Calculated properties

| Crystal | Symmetry | System | Functional | Remark | Specific surface energy [J/m²] |
|---|---|---|---|---|---|
| WV2Ti | Fm-3m | (110) surface | r2SCAN | - | 2.5 |
| TmGeO | P-3m1 | (0001) surface | r2SCAN | may be polar | 1.6 |
| In3Mg3Pb3Na2KSe12 | I222 | (010) surface | r2SCAN | - | 0.2 |
| NaZnMoO4(OH) | Pnma | (110) surface | r²SCAN+rVV10 | - | 0.6 |
| Zn3Li2GeP4 | I-42m | (102) surface | r2SCAN | - | 0.7 |
| GaLiGeSi4As2 | P3m1 | (0001) surface | r²SCAN+rVV10 | - | 0.3 |
| W3Nb | Immm | (103) surface | r2SCAN | - | 3.6 |
| stannite ZnAg2SiSe4 | I-42m | (102) surface | r2SCAN | - | 0.3 |
| Sc2YO4 | Cmcm | (130) surface | r2SCAN | - | 1.2 |
| Sn2TlCsS3 | C2 | (110) surface | r²SCAN+rVV10 | - | 0.2 |
| Pt8Y8O27 | Pmm2 | (100) surface | r2SCAN | - | 2.0 |
| TiZnDy2O6 | Pm | (11-1) surface | r2SCAN | - | 1.0 |
| ZnCo7B4 | Amm2 | (021) surface | r2SCAN | - | 2.7 |
| Ba4Bi2Cd2O12 | Cm | (100) surface | r2SCAN | may be polar | 0.8 |
| Zn3Be2S5 | P21 | (100) surface | r2SCAN | - | 0.5 |
| IrBiTe6 | R-3 | (10-11) surface | r2SCAN | - | 0.2 |